Computed values

* YGaO3 (I4/mcm): MACE-MPA-0 (machine-learned potential) formation energy from the elements -2.74 eV atom⁻¹
* Sn2GeSi9 (Cm): PET-OMat-S (machine-learned potential) formation energy from the elements 0.10 eV atom⁻¹
* BiSb5Se6Te3, ultrathin sheet: DFT-PBE formation energy from the elements -0.21 eV atom⁻¹
* WMoSe4 (Pmmn): r2SCAN+rVV10 (remark: doubtful: it includes the strain energy of another functional's geometry) formation energy from the elements -0.67 eV atom⁻¹